Computed values

According to rev-vdW-DF2, the band of the symmetric Si-C stretch of CH3 bonded to Si (mixed with the symmetric Si-O stretch of O bonded to two Si; one mode per cell) at the reacting site before the step O-SiMe3* + InMe3 → O-InMe2* + SiMe4 (earlier: SiMe3(NMe2) binds at O-H and loses NMe2 as HNMe2) on SiO2(101) (α-cristobalite, 4.9 single silanols/nm²) (1.6 nm² cell) (remark: such values missed their lab check in r2SCAN+rVV10; less sure, as it couples to atoms that were held) has a harmonic wavenumber of 579 cm-1.

According to r2SCAN+rVV10, the band of the bend of OH bonded to Ga (the lower in wavenumber of 2 such; one mode per cell) at the reacting site before the step O-H* + TiCl4 → O-TiCl3* + HCl on amorphous InGaZnO4 with 6.9 OH/nm² (1.2 nm² cell) (remark: such values missed their lab check in r2SCAN+rVV10; one small patch, and a learned potential made the glass) has a harmonic wavenumber of 826 cm-1.

According to RPBE at r2SCAN's lattice, Ga on Si's site next to Mg on Si's site in 4H-SiC (P63mc) (4H polytype, charge 0, Cs symmetry, local vibrational mode: the highest of 3, mostly of atoms other than the defect's Mg, in a phonon gap) (remark: its lab check passed, but had no case like this) has a harmonic wavenumber of 661 cm-1.

At the r2SCAN+rVV10 level, the band of the C-H stretch of CH2 bonded to C and three Ru (the higher in wavenumber of 2 such; one mode per cell) at the reacting site after the step ZnEt* → Zn* + Et* (earlier: ZnEt2 dissociates at its bond to Et) on adsorbate-free Ru(0001) (1.0 nm² cell) (remark: such values missed their lab check in r2SCAN+rVV10; the product may have lower forms) shows a harmonic wavenumber of 2427 cm-1 and a harmonic wavenumber with D in place of H of 1787 cm-1.

At the rev-vdW-DF2 level, the band of the antisymmetric deformation of GeH3 bonded to Ge (2 modes per cell) at the reacting site after the step Ge2H6(g) → Ge2H5* + H* (at the two atoms of one dimer (bare Si and bare Ge)) on Si(001)-(2×1) surface terminated with hydrogen except at the reaction site (2.4 nm² cell) (remark: the product may have lower forms) shows a harmonic wavenumber (intensity-weighted mean) of 847 cm-1.

According to r2SCAN+rVV10, the band of the antisymmetric Si-C stretch of CH3 bonded to Si (mixed with the rock of CH3 bonded to Si; the higher in wavenumber of 2 such; 2 modes per cell) at the reacting site after the step SiMe3(NMe2) → SiMe3* + NMe2* on bare GaN(10-10) (1.0 nm² cell) (remark: the product may have lower forms) has a harmonic wavenumber (intensity-weighted mean) of 686 cm-1.

At the PBEsol at r2SCAN's lattice level, the vacancy–Si complex (V_O–Si_Hf) in orthorhombic HfO2 (hafnium dioxide) (No. 29) (charge +2, at a 3-fold site of O, C1 symmetry, local vibrational mode: the highest of 2, mainly a stretch of O-Si) (remark: its lab check passed, but had no case like this; the structure may be metastable in r2SCAN) shows a harmonic wavenumber of 809 cm-1.

According to r2SCAN+rVV10, the band of the N-H stretch of weakly hydrogen-bonded NH bonded to two Si (3 modes per cell) at the reacting site before the step N-H* + HfI4 → N-HfI3* + HI on β-phase Si3N4 (0001) surface with areal densities of 6.0 NH2/nm² and 6.0 NH/nm² (1.5 nm² cell) (remark: such values missed their lab check in r2SCAN+rVV10) has a harmonic wavenumber (intensity-weighted mean) of 3394 cm-1 and a harmonic wavenumber with D in place of H of 2479 cm-1.

According to DFT-PBEsol, the band of the antisymmetric deformation of CH3 bonded to N (the higher in wavenumber of 2 such; 2 modes per cell) at the reacting site after the step SiMe3(NMe2) → SiMe3* + NMe2* on bare Ag(111) (1.2 nm² cell) (remark: such values missed their lab check in r2SCAN+rVV10; the product may have lower forms) has a harmonic wavenumber (intensity-weighted mean) of 1414 cm-1.

According to DFT-r2SCAN, the H–vacancy complex (H_i–V_Te) in CdTe (cadmium(II) telluride) (charge -1, C2v symmetry, local vibrational mode: the 3rd highest of 3, a bend or wag of H across its bonds to Cd and Cd) (remark: the cell may be too small) has a harmonic wavenumber of 483 cm-1, a harmonic wavenumber (64-site cell, one k-point) of 477 cm-1 and a harmonic wavenumber (D in place of the defect's H) of 343 cm-1.

According to r2SCAN+rVV10, the band of the rock of CH3 bonded to Al (mixed with the Al-C stretch of CH3 bonded to Al; the higher in wavenumber of 2 such; one mode per cell) at the reacting site after the step AlMe2(OiPr) → AlMe(OiPr)* + Me* on bare Mo(110) (1.1 nm² cell) (remark: such values missed their lab check in r2SCAN+rVV10; the product may have lower forms) has a harmonic wavenumber of 668 cm-1.